Calculated properties

[r2SCAN+rVV10] freestanding (111)-oriented ZrO₂ thin film 5 cation layers thick, cut from the ferroelectric orthorhombic Pca2_1 phase, polar axis [001], NH occupying surface O sites at a coverage of 2 per 46 Å² on each face (remark: not checked against measurements; sensitive to the arrangement of H; the k-mesh can miss a band edge): ionization potential E_vac − E_VBM at the positively polarized surface = 4.78 eV, VBM depth below the vacuum level of the negative polar face = 6.19 eV, electron affinity of the positive polar surface = 1.75 eV, electron affinity of the negative polar surface = 3.15 eV, calculated band-gap energy (counting any surface states) = 3.0 eV
[one-shot HSE06 on r2SCAN+rVV10 orbitals and geometries] a free-standing (110) film of 8 cation layers cut from monoclinic (P21/c) HfO2, with 3 × (O replaced by 2 F) on each face per 38 Å² cell (remark: not checked against measurements; the k-mesh can miss a band edge): two-surface average ionization energy (IE) = 10.73 eV, EA (average of both surfaces) = 4.71 eV, calculated band-gap energy (counting any surface states) = 6.0 eV
[r2SCAN+rVV10] unsupported 8-cation-layer Hf₀.₅Zr₀.₅O₂ (1̄01) slab cleaved from the monoclinic P21/c phase, alternating Hf/Zr atomic layers, clean surfaces (remark: the same calculation in HSE06 missed its lab check; the k-mesh can miss a band edge): ionization energy from the bulk VBM averaged over both surfaces = 6.70 eV